{"formula": "PbHf0.25Sn0.75O3–BaSn0.5Ge0.5O3 heterointerface, (001) orientation, at the in-plane lattice constant of BaSnO3", "xc": "a dielectric-dependent hybrid + SOC", "remark": "this method failed a lab check: barrier for electrons", "CBM of BaSn0.5Ge0.5O3 relative to PbHf0.25Sn0.75O3 [eV]": -2.48}
{"formula": "vertical ZrSe2/GeS heterostructure of monolayers", "xc": "HSE06 with r2SCAN's spin-orbit shift", "theoretical energy gap of GeS [eV]": 2.38, "theoretical energy gap of ZrSe2 [eV]": 1.08}
{"formula": "Ag(111) on LiF(001) (rock salt structure)", "xc": "r2SCAN+rVV10", "remark": "this method failed a lab check: a work of adhesion's change between two substrates", "work of separation [J/m^2]": 0.370, "adhesion energy W_ad (capped at twice the metal's surface energy) [J/m^2]": 0.366, "θ_c [degrees]": 135}
{"formula": "film of cubic LaB6(111) on trigonal BaMg2As2(0001)", "xc": "r2SCAN+rVV10 with HSE06 band edges", "remark": "this method failed a lab check: a barrier's change between two metals on one substrate", "barrier height Φ_Bn [eV]": 0.550, "barrier height Φ_Bp [eV]": 1.02}
{"formula": "film of orthorhombic TiSi(110) on cubic Cu3TaS4(100)", "xc": "r2SCAN+rVV10 with HSE06 band edges", "remark": "this method failed a lab check: a barrier's change between two metals on one substrate", "barrier height Φ_Bn [eV]": 1.13, "barrier height Φ_Bp [eV]": 1.72}
{"formula": "rhombohedral AlF3(10-14) deposited on orthorhombic PbZrO3(100)", "xc": "r2SCAN+rVV10", "work of separation [J/m^2]": 0.974, "shortest interfacial contact distance [Å]": 1.83, "interface dipole potential [eV]": 2.12}
{"formula": "R-3m SrSn2As2(0001) on Fm-3m MgO(100)", "xc": "r2SCAN+rVV10", "remark": "this method failed a lab check: work of separation", "work of separation [J/m^2]": 0.317}
{"formula": "Fddd TiSi2(010) on Pnna SnWO4(010)", "xc": "r2SCAN+rVV10 with HSE06 band edges", "remark": "this method failed a lab check: a barrier's change between two metals on one substrate", "barrier height Φ_Bn [eV]": 0.110, "barrier height Φ_Bp [eV]": 1.67}
{"formula": "P4/mmm FePd(001) on P63/mmc La(0001)", "xc": "r2SCAN+rVV10", "work of separation [J/m^2]": 3.30, "shortest interfacial contact distance [Å]": 2.68, "Φ(FePd) − Φ(La) [eV]": 1.30}
{"formula": "MgBr2 on BiClTe", "xc": "r2SCAN+rVV10 with HSE06 band edges", "remark": "this method failed a lab check: barrier for holes", "VBM of BiClTe relative to MgBr2 [eV]": 2.11}
{"formula": "hexagonal Hf(0001) deposited on tetragonal Cu2CdSiTe4(103)", "xc": "r2SCAN+rVV10", "shortest interfacial contact distance [Å]": 2.62, "interface dipole potential [eV]": 0.110}
{"formula": "NiAl(110)/Al-terminated LiAlO2(101)", "xc": "r2SCAN+rVV10", "remark": "this method failed a lab check: a work of adhesion's change between two substrates", "work of separation [J/m^2]": 1.40, "adhesion energy W_ad (capped at twice the metal's surface energy) [J/m^2]": 1.40, "θ_c [degrees]": 107}
{"formula": "Cr(110)/SrF2(110)", "xc": "r2SCAN+rVV10", "film–substrate separation [Å]": 2.35}
{"formula": "hexagonal MoS2(0001)/cubic AlAs(110) heterostructure", "xc": "r2SCAN+rVV10 with HSE06 band edges", "VBM of MoS2 relative to AlAs [eV]": 0.0521, "CBM of MoS2 relative to AlAs [eV]": -0.482}
{"formula": "hexagonal LaCu2(0001) deposited on hexagonal Zr2N2S(0001)", "xc": "r2SCAN+rVV10", "shortest interfacial contact distance [Å]": 2.40, "interface dipole potential [eV]": -1.21}
{"formula": "cubic BaO(100) deposited on trigonal CaCd2Sb2(0001)", "xc": "r2SCAN+rVV10", "work of separation [J/m^2]": 0.851, "shortest interfacial contact distance [Å]": 2.30, "interface dipole potential [eV]": -2.30}
{"formula": "cubic NbRh3(100) deposited on cubic Si(100)", "xc": "r2SCAN+rVV10", "shortest interfacial contact distance [Å]": 2.33, "interface dipole potential [eV]": -0.543}
{"formula": "Im-3m Mo(110) on P2/c ScTaO4(110), fit 3", "xc": "r2SCAN+rVV10", "shortest interfacial contact distance [Å]": 2.13, "interface dipole potential [eV]": 0.825}
{"formula": "In0.125Ga0.875As/In0.375Al0.1875Ga0.4375As on In0.125Al0.875As(001)", "xc": "HSE06 + SOC", "CBM of In0.375Al0.1875Ga0.4375As relative to In0.125Ga0.875As [eV]": 0.0529, "VBM of In0.125Ga0.875As relative to In0.375Al0.1875Ga0.4375As [eV]": 0.0320, "theoretical energy gap of In0.125Ga0.875As [eV]": 1.02, "theoretical energy gap of In0.375Al0.1875Ga0.4375As [eV]": 1.11}
{"formula": "amorphous SiO2/HfO2 with an oxide layer of Ca", "xc": "r2SCAN", "remark": "a learned potential made the glass", "Δt (thickness added to the stack) [Å]": 2.06, "energy relative to the crystalline oxide, normalised per cation [eV]": -0.651}
{"formula": "Fm-3m HfN(100) on C2/m AlNbO4(110)", "xc": "r2SCAN+rVV10 with HSE06 band edges", "remark": "this method failed a lab check: a barrier's change between two metals on one substrate", "barrier height Φ_Bn [eV]": 0.382, "barrier height Φ_Bp [eV]": 4.73}
{"formula": "cubic Cu(100) deposited on orthorhombic BiGaO3(100)", "xc": "r2SCAN+rVV10", "remark": "this method failed a lab check: work of separation", "work of separation [J/m^2]": 1.19}
{"formula": "Ibam SiSe2(110) on Pm-3m KZnF3(100)", "xc": "r2SCAN+rVV10", "work of separation [J/m^2]": 0.259, "shortest interfacial contact distance [Å]": 2.72, "interface dipole potential [eV]": -0.633}
{"formula": "cubic LaSe(100) deposited on trigonal CaMg2As2(10-11)", "xc": "r2SCAN+rVV10", "shortest interfacial contact distance [Å]": 2.62, "interface dipole potential [eV]": -0.157}